Task: estimate the r2SCAN+rVV10 result for AgScTiS$_{4}$ (Imma, #74).
Answer: net spin moment 0.0 μB per atom

Q: What does r²SCAN give for the (10-11) surface of CeRh$_{3}$B$_{2}$ (P6/mmm, #191)?
A: The surface formation energy is 1.8 J m-2.

Task: estimate the r²SCAN result for Na$_{5}$(N$_{3}$)Cl$_{4}$ (C2/m, #12).
Answer: crystal density 2.09 g/cm³, formation energy ΔE$_{cp}$ relative to the most competing phases 8 meV atom⁻¹ and crystal binding energy relative to isolated atoms 3.51 eV atom⁻¹

Q: What does r²SCAN give for beta-PtO2 (Pnnm)?
A: The net spin moment is 0.0 μB per atom.